DFT results

Within PBEsol, monoclinic Cu$_{3}$AgZn$_{2}$Si$_{2}$S$_{8}$ [No. 5] is found to have an electron band mass of 0.20 mₑ.
monoclinic KAlTi$_{2}$O$_{6}$ [No. 15] was studied in PBEsol, where its electron band mass equals 7.49 mₑ.
A sheet of SnSSe [P63mc] (3 layers) was studied in r2SCAN+D3(BJ), where its electron band mass equals 0.33 mₑ.
monoclinic BaSn$_{2}$Te$_{3}$ [No. 15] was studied in PBEsol, where its electron band mass equals 0.16 mₑ.
Within PBEsol, RbMgBi [P4/nmm] is found to have an electron band mass of 0.06 mₑ.
A nanosheet of orthorhombic PbO [No. 62] (thickness of 4 layers) was studied in rev-vdW-DF2 (remark: doubtful), where its electron band mass equals 0.26 mₑ.
A nanosheet of trigonal Li$_{2}$TeCl$_{6}$ [No. 162] (thickness of 3 layers) was studied in r2SCAN+D3(BJ), where its electron band mass equals 1.04 mₑ.
K2Cd2STeSe [Cm] was studied in OFR2, where its electron band mass equals 0.22 mₑ.